DFT results

compound, space group, case, theory, remark, result
HCN_ad → CN_ad + H_ad on Al-terminated γ-TiAl (110), -, -, optB88-vdW//rev-vdW-DF2, not checked against measurements, reaction energy (each species adsorbed separately) 0.08 eV
Cl on O's site in amorphous In-Ga-Zn oxide (In:Ga:Zn = 3:2:1), -, "at an O site originally bonded to Ga at 1.97 Å, In at 2.12 Å, In at 2.19 Å, In at 2.22 Å", HISS, a learned potential made the glass; not checked against measurements; one site in one model, transition level below conduction band (+1/-1) -0.85 eV
m-ZrO2, -, "interstitial Li diffusion, path: the lowest for long-range travel within one plane, charge +1", DFT-r2SCAN, not checked against measurements, migration barrier 1.11 eV
α-cristobalite SiO2(101) surface with a single-silanol density of 4.9 nm⁻², -, "reaction O-Ru(C5H5)* + H2O → O-Ru(OH)* + CpH (co-reactant's ligand exchange; following O-H* + RuCp2 → O-Ru(C5H5)* + CpH; the grafted Ru is bonded to one O and one OH of the surface), surface supercell of 1.63 nm²", transition-state theory on rev-vdW-DF2//r2SCAN+rVV10, r2SCAN+rVV10 missed its lab check on barriers; a lower path may exist; a spin crossing wasn't calculated; the products lie above the transition state, "log10 of the rate constant of crossing the barrier in s⁻¹ (from the adsorbed state, 400 °C) 4.3"
clean Cu(111), -, "full inhibitor layer of HCOOH (bound by HCOOH → CHO2* + ½ H2), inhibitor coverage 6.7 nm⁻² (molecules), 1.48 nm² cell", optB88-vdW//r2SCAN+rVV10, r2SCAN+rVV10 missed its lab check on layers' densities and losses, mean reaction energy per molecule -0.61 eV; reaction energy of putting back the most weakly held molecule -0.58 eV
W-site vacancy in a-Ru46W28N26, -, site-averaged, DFT-r2SCAN, not checked against measurements; a learned potential made the glass; only 2 sites gave a value; sites were chosen for an easy hop of the host's atom, formation energy (against bulk W) 2.12 eV
"homoepitaxial Ru adatom at the A step of Ru(0001) (square microfacet, Sn in every third edge site)", -, -, DFT-PBEsol, "the same calculation in r2SCAN+rVV10 missed its lab check on metal adatoms; functionals disagree on its spin; the added element's arrangement is assumed; one such structure, met by chance", "adsorption energy from the free atom, once it has entered or rearranged the surface -7.732 eV"
an isolated pair of neutral Na and Bi atoms, -, "lowest electronic state found, spin-unrestricted", scalar-relativistic CCSD(T), unlike r2SCAN's, net number of unpaired spins (1.6 Å apart) 0.00
polar Pca2₁ phase of ZrO2 with 6.25 cat.% Sc and compensating vacancies on 1.56% of O sites, -, "+1% biaxially strained (001) film, disorder represented by a single Zr30Sc2O63 SQS, concerted polarization flip, polar and spacer layers exchanging roles", HSE06 on r2SCAN+rVV10 geometries, not checked against measurements, switching barrier 32.9 meV per formula unit
amorphous InGaZnO4 (cooled at 270 K/ps), -, "Ga atom (bonded to 4 O; 3.15 Å from the defect) at an O vacancy holding one H (charge +1; as H on metal; the missing O was bonded to 1 In, 1 Ga and 1 Zn; nearest metals Ga at 1.8 Å, Zn at 1.9 Å, In at 2.2 Å, Zn at 3.2 Å and Ga at 3.2 Å)", DFT-r2SCAN, "such values missed their lab check; a learned potential made the glass; the sign means little, as η is near 1", quadrupole coupling C_Q of ⁷¹Ga -18.0 MHz; field-gradient asymmetry η 0.95
aqueous cleavage of the Si-O bond of SiH2(OH)-OSiH3 (a cluster model of hydrogen silsesquioxane) by acid hydrolysis with H3O⁺, -, "with 3 extra explicit water molecules and 1 M etchant, via an associative route", PBE0-D3(BJ)/SMD//B3LYP-D4, "this method missed its lab check; the change with temperature is unreliable; probably too high, as the hydronium must stay beside the bond", "log10 of the Eyring rate per bond in s⁻¹ (80 °C, 1 mol/L of etchant) -0.2; log10 of the Eyring rate per bond in s⁻¹ (160 °C, 1 mol/L of etchant) 0.4"
the reaction Ir(acac)3* + H* → Ir(acac)2* + Hacac* on Ir(111), -, "Hacac: acetylacetone (enol), acac: acetylacetonate", harmonic transition-state theory on optB88-vdW//rev-vdW-DF2, "the same calculation in rev-vdW-DF2 missed its lab check on barriers; the barrier may be far too high, as the path may not begin at the reactant's lowest pose; only an estimate, as no saddle converged", "log10 of the forward rate constant in s⁻¹ (200 °C, per site at unit coverages) -1.8; log10 of the forward rate constant in s⁻¹ (300 °C, per site at unit coverages) 1.0; log10 of the forward rate constant in s⁻¹ (400 °C, per site at unit coverages) 2.9; log10 of the backward rate constant in s⁻¹ (300 °C, per site at unit coverages) -5.9"
clean Pt(111), -, "one impact of a neutral 14.3 eV Xe atom, incidence angle 45° from the surface normal, impact parameters 1.31 and 1.61 Å to two top-layer Pt atoms, slab at 0 K", r2SCAN molecular dynamics, "one trajectory, not a mean", "greatest depth of the Xe (below the host's highest atom, negative above it) -1.52 Å; closest approach of the projectile to any Pt atom 2.08 Å; greatest recoil energy of any of the slab's Pt atoms 2.79 eV"
cubic SrTiO3, Pm-3m, Na replacing Ti, DFT-HSE06, -, "distance from the Na atom to its nearest neighbour, O (charge 0) 2.01 Å; displacement of the Na atom from the lattice site (charge 0) 0.22 Å; distance from the Na atom to its nearest neighbour, O (charge -3) 2.13 Å; displacement of the Na atom from the lattice site (charge -3) 0.00 Å"
otherwise H-covered Ge(001)-2×1, -, "reaction Ge2H6(g) → GeH3* + GeH3* (dissociative adsorption; GeH3 goes to the Ge atom and GeH3 to the Si atom) at the two atoms of one dimer (bare Ge and bare Si), 2.56 nm² cell", transition-state theory on HSE06-D3(BJ)//r2SCAN+rVV10 with a ωB97M-V cluster correction, r2SCAN+rVV10 missed its lab check on barriers, "log10 of the rate of crossing the barrier in s⁻¹ (from the gas at 1 Torr, per free site, 300 °C) -1.6; log10 of the rate of crossing the barrier in s⁻¹ (from the gas at 1 Torr, per free site, 400 °C) -1.2; log10 of the rate of crossing the barrier in s⁻¹ (from the gas at 1 Torr, per free site, 500 °C) -0.8; log10 of the rate constant of crossing the barrier in s⁻¹ (from the adsorbed state, 300 °C) 3.8; log10 of the rate constant of crossing the barrier in s⁻¹ (from the adsorbed state, 400 °C) 5.0; log10 of the rate constant of crossing the barrier in s⁻¹ (from the adsorbed state, 500 °C) 6.0"
amorphous HfO2 with 6.7 OH/nm², -, "methoxo(methyl)bis(methylcyclopentadienyl)hafnium adsorbed, supercell area of 1.19 nm²", transition-state theory on ωB97M-V//r2SCAN+rVV10, not checked against measurements; one patch of a glass that a learned potential made, Arrhenius activation energy of molecular desorption (250 °C) 1.57 eV; log10 of the rate constant of molecular desorption in s⁻¹ (150 °C) 0.7; log10 of the rate constant of molecular desorption in s⁻¹ (250 °C) 4.3; log10 of the rate constant of molecular desorption in s⁻¹ (350 °C) 6.7; log10 of the rate constant of molecular desorption in s⁻¹ (450 °C) 8.4